Task: estimate the HSE result for an O vacancy–F complex in the interface region of Al2O3 on the As-terminated (001) surface of GaAs (1.8 Å inside the amorphous Al2O3 layer from interface 1, the top As-terminated (001) GaAs face) (remark: one site in one model; includes a wider rearrangement of the stack; its depth differs with its charge; not checked against measurements).
Answer: energy gained by binding F, relative to interstitial F 5.4 Å into a-Al2O3, for E_F at the centre of the GaAs gap 0.62 eV and E_bind(F) referenced to F interstitial 5.4 Å deep in a-Al2O3, E_F = E_C of GaAs, positive for binding 0.62 eV